Computed values

Task: estimate the r2SCAN result for La2MoO6 (I41/acd, No. 142).
Answer: electron mass (in the ab plane) 2.1 m_e

Q: What does r2SCAN+rVV10 give for Fr2RbBr3 (P-3m1)?
A: The electron mass (in the ab plane) is 0.35 m_e and the electron mass (along c) is 0.37 m_e.

Q: What does r2SCAN give for Y2ScN3 (P-3m1)?
A: The electron mass (in the ab plane) is 0.24 m_e and the electron mass (along c) is 0.23 m_e.

Task: estimate the r2SCAN+rVV10 result for Rb2MoS4 (Pnma).
Answer: electron mass (along b) 0.76 m_e, electron mass (along c) 1.6 m_e and electron mass (along a) 1.7 m_e

Task: estimate the r2SCAN result for Bi2(SeO4)(TeO3)2 (C2/c).
Answer: electron mass (at 14° from [10−1]) 0.98 m_e, electron mass (along b) 2.8 m_e and electron mass (at 24° from [101]) 3.1 m_e

Task: estimate the r2SCAN+rVV10 result for KSeBr3 (P21/m, No. 11).
Answer: electron mass (along b) 3.2 m_e, electron mass (at 19° from the normal to the bc plane) 4.0 m_e and electron mass (at 19° from c) 9.1 m_e

Task: estimate the r2SCAN+rVV10 result for C21H16N2 (P-1, No. 2).
Answer: electron mass (at 18° from the normal to the bc plane) 1.7 m_e, electron mass (at 18° from [11−1]) 2.1 m_e and electron mass (at 22° from the normal to the ac plane) 7.3 m_e

Q: What does r2SCAN give for Ag3OF (P21/c, No. 14)?
A: The electron mass (along b) is 0.77 m_e, the electron mass (at 18° from c) is 1.1 m_e and the electron mass (at 18° from the normal to the bc plane) is 2.0 m_e.

Q: What does r2SCAN+rVV10 give for CsCaSb (P4/nmm, No. 129)?
A: The electron mass (in the ab plane) is 0.42 m_e and the electron mass (along c) is 0.92 m_e.

Task: estimate the r2SCAN result for BaGeRuO6 (P312, No. 149).
Answer: electron mass (in the ab plane) 5.1 m_e and electron mass (along c) 4.4 m_e

Task: estimate the r2SCAN+rVV10 result for Sr5Te4Se (I4/mmm, No. 139).
Answer: electron mass (in the ab plane) 0.34 m_e and electron mass (along c) 0.43 m_e

Q: What does r2SCAN+rVV10 give for Rb2IBr (R-3m)?
A: The electron mass (in the ab plane) is 0.37 m_e and the electron mass (along c) is 0.36 m_e.

Q: What does r2SCAN+U give for RaCo(SO4)2 (P-1, No. 2)?
A: The electron mass (along b) is 29 m_e.

Q: What does r2SCAN+rVV10 give for VN3S2Cl2 (P-1, No. 2)?
A: The electron mass (at 12° from a) is 3.2 m_e, the electron mass (at 20° from [111]) is 6.2 m_e and the electron mass (at 12° from [01−1]) is 16 m_e.

Q: What does r2SCAN+rVV10 give for InTiPSe5 (C2/m, No. 12)?
A: The electron mass (along b) is 0.50 m_e, the electron mass (at 6° from a) is 10 m_e and the electron mass (at 6° from the normal to the ab plane) is 25 m_e.

Q: What does r2SCAN give for Ba2Cd(BO3)2 (C2/m)?
A: The electron mass (at 12° from the normal to the ab plane) is 0.39 m_e, the electron mass (along b) is 0.47 m_e and the electron mass (at 12° from a) is 0.63 m_e.